Simulation summary

monoclinic WO2 in P21/c by r2SCAN → calculated E_g 0.00 eV
rhombohedral U2YS2 in R-3m, rhombohedral by r2SCAN → shear elastic modulus 92 GPa, Young's modulus E 223 GPa
tetragonal Mg2BaGe2 in I4/mmm, tetragonal by r2SCAN+rVV10 → crystal density 4.50 g/cm³, signed distance to the hull of all other phases (positive above) -14 meV/atom, cohesive energy per atom 3.37 eV per atom, N(E_F) 0.18 per eV per atom
ScBC in P63/mmc by r2SCAN → magnetic moment per atom 0.00 Bohr magnetons per atom